Computed values

GW (G₀W₀@PBE) predicts that La2AlGaO6 (space group R-3) has a calculated energy band gap of 6.48 eV.
WC gives L10 NiPt(110) (space group P4/mmm) (thickness t = 3.8 Å) a magnetic moment per atom of 0.62 Bohr magnetons per atom.
optB88-vdW gives a (001)-cut slab of LiTiO2 (~8 Å thick, outermost Ti replaced by In) a WF of 3.93 eV.
PBE gives GaAlO3(0001) (space group R-3) (thickness t = 17.7 Å) an IP of 6.68 eV.
LDA gives wurtzite-derived zinc silicon nitride(010) (thickness t = 15.6 Å) (remark: doubtful: it includes the strain energy of another functional's geometry) a specific surface energy of 2.57 J m⁻².
PBEsol predicts that In2Sc3N5 (space group C2/m) has a mean interatomic distance between indium and its 6 nearest neighbouring atoms of 2.309 Å.
LDA predicts that a 2D sheet of WMoS2Se2 (space group Cm) (2 monolayers) (remark: doubtful) has an IP of 5.45 eV.
PBEsol predicts that a neutral Rh(Sc) center in B2 ScRh (32-atom host supercell) (remark: doubtful: the moment doesn't fit the electron count, so bands are partly filled on this k-mesh) has a net spin magnetisation per cell of 1.567 Bohr magnetons and a maximum atom-resolved spin moment of 0.336 Bohr magnetons.
WC gives Cu2TlS2 (space group I4/mmm) a density of states within about 0.2 eV of the Fermi energy of 0.531 states/eV per atom.
optB88-vdW gives a (100)-cut slab of Pt2Ni3 (thickness ≈ 8 Å, indexed as {211} in the underlying cubic cell, Mn substituted for the outermost Pt) a magnetic moment per atom of 1.25 Bohr magnetons per atom.
HSE06@PBE predicts that a 2D sheet of HfSSe (space group P3m1) (layer number N = 1) has an IP of 6.16 eV.
revTPSS gives V2CP MAX phase a density of states within about 0.4 eV of the Fermi energy of 0.443 states/eV per atom.
PBE gives WMo6(110) (space group C2/m) (thickness t = 8.7 Å) a mean distance to the closest neighbouring atom of 2.609 Å, an extent of the slab's atomic coordinates along the surface normal of 7.649 Å and a shortest nearest-neighbor distance of 2.519 Å.
PBE gives PdNi3GeSi (space group P21/m) a ΔE_f of -0.41 eV/atom.
PET-MAD-S 1.6+D3(BJ) (machine-learned potential) gives TiSn2S6 (space group C2/m) (remark: without LO-TO splitting) a highest optical phonon frequency at Γ of 366 1/cm.
r2SCAN gives a (001)-cut slab of WMo (slab thickness ca. 9 Å, Miller indices {110} referred to the underlying cubic lattice) a calculated energy band gap of 0.00 eV.